Computed values

LAK on r2SCAN geometries gives a Ga atom (bonded to 4 O; to 5 O without the defect; 3.93 Å from the defect) at interstitial H (charge -1; as a hydroxyl; nearest metals Ga at 2.4 Å, In at 2.5 Å, In at 2.6 Å, In at 2.6 Å and In at 2.9 Å) in amorphous In-Ga-O with In:Ga = 2:1 (remark: such values missed their lab check; a learned potential made the glass; it may ionize in a larger cell; metals trap two of the electrons, and in HSE06 such forms are almost never as stable as charge +1) a ⁷¹Ga NMR quadrupolar coupling parameter C_Q of -22.9 MHz.

r2SCAN predicts that cleavage on the (211) plane of LiF (Fm-3m) (interlayer spacing 0.81 Å at the cut, mixed Li/F termination on both faces) (remark: on a k-mesh that may miss the band edges) has a theoretical Eg with the two halves rigidly pulled apart by 1.05 Å of 6.78 eV, a theoretical Eg with the two halves rigidly pulled apart by 1.4 Å of 5.67 eV, a theoretical Eg with the two halves rigidly pulled apart by 1.9 Å of 4.52 eV, a theoretical Eg with the two halves rigidly pulled apart by 2.6 Å of 3.62 eV and a theoretical Eg with the two halves rigidly pulled apart by 3.6 Å of 3.16 eV.

TASK on r2SCAN+rVV10 geometries predicts that a shorted capacitor of polar (Pca21) HfO2 (111) between Ru(0001) electrodes (6 cation planes thick, hcp Ru strained to fit the film, abrupt single-domain model, polarization counted from cubic fluorite, with 1 O removed for each outermost cation at its top interface, at the top electrode) (remark: the same calculation in r2SCAN+rVV10 missed its lab check; includes any change in the interface's bonding) has a ΔΦB for electrons (P away from electrode − P toward electrode) of 0.35 eV.

r2SCAN+rVV10 gives 5-atom Sn cluster on the Pt(111) surface (lowest-energy non-flat-lying structure) (remark: the program warned about an electronic state) a minimum Sn-Sn interatomic distance in the cluster of 2.91 angstrom, a nearest-neighbor distance to a surface Pt atom of 2.54 angstrom, a sum of the Bader charges of the cluster atoms of 2.73 e, a ms of the cluster (Hirshfeld, net) of 0.0 Bohr magnetons and an adhesion energy of the cluster to the support, without cluster relaxation energy (positive = attractive) of 14.38 eV.

LDA gives an antiparallel bilayer of GaSe-type AlSe on ZrS2 sliding from AbC AccA to AbC BaaB stacking (atomic planes listed from the bottom, A/B/C for anions, layers strained to share one in-plane unit cell) (remark: not checked against measurements) a lattice constant of 3.651 angstrom, a change in the electrostatic potential step (top vacuum minus bottom vacuum) of -87.7 mV, a 2D switchable OOP polarization (half the absolute change in dipole moment per area) of 0.388 pC/m, a sliding barrier out of AbC AccA stacking of 24.84 meV per unit cell, an area-normalized sliding barrier for sliding away from AbC AccA stacking of 2.151 meV/Å² and a sliding barrier per unit cell out of AbC BaaB stacking of 2.99 meV per unit cell.

ωB97M-V//ωB97X-D3(BJ) gives the gas-phase dissociation SnMe(NMe2)2⁺ → SnMe(NMe2) + NMe2⁺ (rearranged) (remark: not checked against measurements) an energy change on dissociation at 0 K of 0.71 eV.

r2SCAN on HSE06 geometries predicts that a Pt dopant on a Si site in 4H-SiC (4H polytype, charge +1, spin 1/2, on the hexagonal site of Si, about Cs symmetry, nucleus: Si with 4 C at 1.87 to 1.88 Å, 3.14 Å from the atom with the most spin, mean of 2 alike) has a net spin within the atom's Voronoi cell of 0.020 electrons.

r2SCAN+rVV10 gives the etch step *Ta + *F → TaF(g) (the Ta is an adatom, and takes F from the terrace) on Ta(110) + 0.8 F nm⁻² (terrace) (surface unit cell of 1.23 nm²) (remark: not checked against measurements; its electronic state is in doubt) a ΔE_rxn including desorption of the products of 6.46 eV and a desorption energy of the gaseous reaction product of 6.30 eV.

TASK on r2SCAN geometries predicts that In2O3 (Ia-3) at a substitutional Ce doping level of 1.9×10²¹/cm³ (6.25% of In positions) (neutral dopant in a periodic supercell, site coordinated by 6 O, undoped r2SCAN lattice parameters, site symmetry 2, without SOC) (remark: not checked against measurements; another form is close in energy, and other methods may prefer it; one dopant per cell can't show mixed charge states; dopant states pin the Fermi level, so the carrier count is an estimate) has a number of conduction electrons per impurity atom of 0.32.

r2SCAN on HSE06 geometries predicts that the W-Mg pair (W_Hf–Mg_Hf) in monoclinic HfO2 (P21/c) (charge +1, spin 1/2, about C1 symmetry, nucleus: O with 3 Hf at 2.03 to 2.14 Å, 2.79 Å from the atom with the most spin) (remark: this charge is never the stable one) has an electric quadrupole interaction constant eQV_zz/h of O-17 of -1.25 MHz and a net spin within the atom's Voronoi cell of 0.051 electrons.

r2SCAN+rVV10 gives a CuInP2S6-type monolayer of CuGaP2S6 (uniform polarization reversal at fixed lattice, starting with the dipole pointing up, s is the path length over all atoms) (remark: not checked against measurements) a height of the mobile cation above the layer's middle at s = 0.27 Å of 1.06 angstrom, a height of the mobile cation above the layer's middle at s = 0.54 Å of 0.80 angstrom, a height of the mobile cation above the layer's middle at s = 0.81 Å of 0.53 angstrom, a height of the mobile cation above the layer's middle at s = 1.05 Å of 0.30 angstrom and a height of the mobile cation above the layer's middle at s = 1.35 Å of 0.00 angstrom.

r2SCAN with half a core hole predicts that an O atom (neighbours In at 2.00 Å (which has 4 O), In at 2.08 Å (5 O), In at 2.11 Å (5 O)) in amorphous In-Zn-O with In:Zn = 2:1 (undefected host, quenched structure no. 7, broadening width 1 eV, energies corrected to reproduce the experimental peak in ZnO) (remark: not checked against measurements; a learned potential made the glass) has a cross section at the 1st of 3 maxima in the O K-edge NEXAFS spectrum of 0.56 Mb, a cross section at the 2nd of 3 maxima in the O K-edge NEXAFS of 1.25 Mb and a maximum cross-section of the 3rd of 3 peaks in the O K-edge absorption spectrum of 0.47 Mb.

binary-encounter-Bethe (BEB) theory on G0W0 levels//ωB97X-D3(BJ) predicts that gaseous GeCl3(OAc) (name: (acetato)trichlorogermane) (remark: not checked against measurements) has a total EI cross section (100 eV) of 19.5 Å², a total EI cross section (200 eV) of 15.6 Å², a total EI cross section (500 eV) of 9.19 Å² and a total EI cross section (1000 eV) of 5.57 Å².

PBEsol predicts that Ni migration by the interstitial mechanism in zinc-blende ZnS (F-43m) (path: the lowest for long-range travel, charge 0) (remark: not checked against measurements) has a migration barrier of 0.62 eV, an activation volume for migration (positive when the barrier increases with pressure) of 0.5 Å³, a rate of change of the diffusion barrier with equibiaxial tensile strain in the (001) plane, lowest value over orientations of -5 meV/%, a strain derivative of the migration barrier for biaxial strain in the (001) plane (tensile positive), maximum over orientations of -1 meV/%, a lower limit over orientations of the slope of hopping barrier versus tensile strain, uniaxial loading along [110] of -20 meV/% and a max. dE_m/dε over orientations (uniaxial stress ∥ [110], tensile ε > 0) of 19 meV/%.

r2SCAN + T-matrix and Boltzmann transport predicts that Mg on Zn's site in ZnTe (F-43m) (neutral, 1e20 defects/cm³) (remark: this method missed its lab check; the change in the bonds probably reaches beyond the atoms calculated) has a κ_lat(200 K) of 24.9 W/(m K), a κ_lat(400 K) of 11.8 W/(m K) and a κ_lat(600 K) of 7.27 W/(m K).

r2SCAN gives an O atom (bonded to 1 Ga and 3 Zn; 2.28 Å from the defect) at interstitial H (charge -1; as H on metal; nearest metals Ga at 1.5 Å, Zn at 2.1 Å, Ga at 2.7 Å, Zn at 2.9 Å and Ga at 3.1 Å) in amorphous Ga-Zn-O with Ga:Zn = 1:1 (remark: not checked against measurements; a learned potential made the glass; usually not the lowest form at this charge; includes a lasting rearrangement of the glass; without the cell's charged background, about 0.2 eV higher per unit of positive charge; with the core hole its sign may differ) an initial-state O 1s core-level binding energy shift relative to the O average in the defect-free film of 0.16 eV and a defect-induced initial-state shift in the O 1s binding energy of the same atom of 0.06 eV.

r2SCAN with a full core hole predicts that an O atom (neighbours Ga at 1.89 Å (which has 4 O), Ga at 1.92 Å (4 O), Ga at 1.94 Å (4 O)) in amorphous In-Ga-O with In:Ga = 1:5 (undefected host, quenched structure no. 4, broadening width 1 eV, energies corrected to reproduce the experimental peak in ZnO) (remark: such values missed their lab check; a learned potential made the glass) has an O K-edge onset energy (σ = 0.25 Mb) of 533.24 eV, an intensity-weighted mean energy of the O K-edge absorption (528–548 eV) of 538.74 eV, a 1st peak energy in O K-XANES (of 3 peaks) of 534.6 eV, an energy position of oxygen K-edge XANES peak 2 of 3 of 538.8 eV and a position of the 3rd of 3 oxygen K-edge X-ray absorption peaks of 546.9 eV.

transition-state theory on RPBE with r2SCAN+rVV10's prefactor gives one Pd adatom at the A step of Au(111), the step with a square microfacet (remark: the same calculation in r2SCAN+rVV10 missed its lab check on barriers) a k_terrace per path for hopping (T = 25 °C) of 7.3e+09 s⁻¹, a k_terrace per path for hopping (T = 100 °C) of 2.1e+10 s⁻¹ and a k_terrace per path for hopping (T = 250 °C) of 7.1e+10 s⁻¹.

rev-vdW-DF2 gives SiH3N(CH3)2* dissociation to SiH2N(CH3)2* and H* on the Co/Si-terminated CoSi(100) surface with 13.7 preadsorbed Si atoms per nm² (1.17 nm² surface supercell) (remark: this method missed its lab check on clean surfaces' barriers; it binds differently on the clean surface) a difference in gas-referenced transition-state energy between the covered and clean surfaces (covered − clean) of 1.79 eV.

r2SCAN predicts that vacancy-mediated Fe diffusion in IrAl (Pm-3m) (substitutional on the Ir site, paired with V_Ir) (remark: this method missed its lab check; the ideal crystal is unstable in this method; may not be converged with the cell's size; an upper bound) has an activation energy of diffusion at a fixed vacancy concentration of 5.07 eV.

rev-vdW-DF2 gives a Ni(CO)4 adsorbate on Si-terminated NiSi2(111) bearing 5.2 I atoms nm⁻² (1.15 nm² surface supercell) a net Bader charge of the adsorbate of -0.05 e, a work-function difference between the surface with and without the adsorbate of 0.06 eV and a largest harmonic frequency of the adsorbed species of 2097 1/cm.

r2SCAN predicts that an O atom (bonded to 4 In; 3.26 Å from the defect) at interstitial H (charge -1; as H on metal; nearest metals In at 1.8 Å, Zn at 2.0 Å, In at 2.6 Å, Ga at 3.0 Å and Ga at 3.2 Å) in amorphous oxide with a metal composition of In:Ga:Zn = 4:1:1 (remark: such values missed their lab check; a learned potential made the glass; usually not the lowest form at this charge; the sign means little, as η is near 1) has a ¹⁷O C_Q of 1.92 MHz and a quadrupolar asymmetry parameter ηQ of 0.97.

HSE06 predicts that an N dangling bond bonded to two Si, close to the interface of Si3N4 on (001) Si (3.0 Å into the amorphous Si3N4 from interface 1, total charge 0, reaction: N-H + H′2 → N-H′ + HH′) (remark: one path at one site in one model; not checked against measurements) has a forward energy barrier of 2.05 eV.

r2SCAN gives Mn at the Σ7 (321)[-111] symmetric tilt grain boundary in bcc Mo (substituting on the most open Mo site, one solute atom per 0.93 nm²) (remark: this method missed its lab check) an impurity segregation energy with respect to the substitutional position in bulk Mo (negative = attractive) of -0.08 eV.

r2SCAN gives the Mo-F pair (Mo on Ru's site and F off-centre on a vacant Ru site) in Ru (P63/mmc) (cell with 96 lattice sites, actual separation 3.20 Å, nominal site separation 2.65 Å, no bridging host atom, F 3-fold coordinated to Ru) a change in relaxation volume upon pair formation of -0.1 Å³, a max. displacement of a matrix atom of 0.07 angstrom, a Bader charge on Mo of 0.81 e, a nearest Mo–Ru separation of 2.65 angstrom, an off-center displacement of Mo of 0.07 angstrom and a Bader charge on F of -0.68 e.

ωB97M-V//ωB97X-D3(BJ) predicts that gaseous Co(CO)(NO)(thf) (name: carbonyl(nitrosyl)(tetrahydrofuran)cobalt) (remark: not checked against measurements; spin-contaminated; not a one-electron transition, so may not be a spectrum's first strong band) has an anion vertical detachment energy (anion consists of loosely bound fragments) of 2.19 eV.

r2SCAN+rVV10 predicts that a freestanding (110)-oriented rutile TiO2 (P42/mnm) film 6 cation layers thick (2x1 cell, bare film, Si-doped at 1 Ti sites, cell area 38 Å², dopants at the surface cation sites) (remark: not checked against measurements) has a solution energy (taking up α-cristobalite and giving off rutile TiO2) of 0.942 eV per Si and a change in vacuum-level discontinuity on dopant incorporation (surface near the dopants minus remote surface) of 0.10 eV.

DD-PBE0 on HSE06 geometries gives the Zn-F pair (Zn_Ga–F_O) in beta-Ga2O3 (C2/m) (charge +1, spin 1/2, on the Ga site with 4 O at a mean 1.84 Å and the O site with 3 Ga at a mean 1.91 Å, about C1 symmetry, nucleus: Ga with 4 O at 1.82 to 1.88 Å, 3.28 Å from the atom with the most spin) a ⁶⁹Ga quadrupole coupling constant of 21.6 MHz and a net spin within the atom's Voronoi cell of -0.003 electrons.

r2SCAN on HSE06 geometries gives B on Si's site next to Zr on Si's site in alpha-quartz SiO2 (P3221) (charge 0, spin 1/2, about C1 symmetry, nucleus: Si with 4 O at 1.60 to 1.61 Å, 4.3 Å from the atom with the most spin) (remark: the isotropic part lacks core polarization) an A_iso(²⁹Si) of -1.45 MHz and an anisotropic part b of the silicon-29 hyperfine interaction (where A∥ = a + 2b) of -0.23 MHz.

r2SCAN gives extra O atom at an interstitial site near the amorphous HfO2/amorphous SiO2 interface (z = 6.0 Å into a-HfO2 (z = 0 at interface 1), nearest bonded atoms 2 O at q = +2 and 3 Hf at q = -2) (remark: one site in one model; includes a wider rearrangement of the stack; the defect moves or rebonds away from this site; not converged with the cell's size; its depth differs with its charge; the same calculation in HSE06 missed its lab check) a (0/-2) charge transition level above the a-HfO2 VBM of 0.63 eV.

optB88-vdW//rev-vdW-DF2 gives I/TaSi2(10-12) (adatom, Si-terminated surface, preadsorbed Ta at 17.7 nm⁻²) (1.53 nm² surface supercell) (remark: the same calculation in rev-vdW-DF2 missed its lab check on clean surfaces; the surface itself rearranges; the layer has a lower arrangement that the search missed) a ΔE_ads (negative for stable adsorption) of -4.22 eV.

r2SCAN gives the Y-Ge pair (Y_La–Ge_La) in hexagonal La2O3 (P-3m1) (charge state -3) (remark: such values missed their lab check, which had only other elements) an initial-state La 3d BE shift vs. pristine bulk (one atom, 2.9 Å from defect center) of -0.19 eV, an initial-state La 3d BE shift vs. pristine bulk (one atom, 3.1 Å from defect center) of -0.53 eV, an initial-state La 3d BE shift vs. pristine bulk (one atom, 4.5 Å from defect center) of -0.67 eV, an initial-state La 3d BE shift vs. pristine bulk (one atom, 4.6 Å from defect center) of -0.56 eV, an initial-state La 3d BE shift vs. pristine bulk (one atom, 4.9 Å from defect center) of -0.01 eV and an initial-state La 3d BE shift vs. pristine bulk (one atom, 5.0 Å from defect center) of -0.40 eV.